Computed values

* C8H12HgN2S2 (space group C2/c): r2SCAN+rVV10 gap slope with pressure -46.2 meV/GPa, calculated gap slope with log volume 0.76 eV, calculated least direct gap slope with log volume 0.72 eV, hydrostatic bulk modulus 16.4 GPa
* ordered SrTe0.25S0.75 (space group R-3m): r2SCAN+rVV10 gap slope with pressure -59.9 meV/GPa, calculated gap slope with log volume 2.93 eV, calculated least direct gap slope with log volume 2.25 eV, hydrostatic bulk modulus 48.9 GPa